DFT results

compound & symmetry & case & theory & result \\
\hline
ZrMoGe & Pnma & - & HISS & D(E) averaged from about 0.4 eV below to about 0.4 eV above EF 0.317 states/eV per atom \\
SrAg2GaSn (010) & Imm2 & 6.7 Å thick layer & PBEsol & work function 3.8 eV \\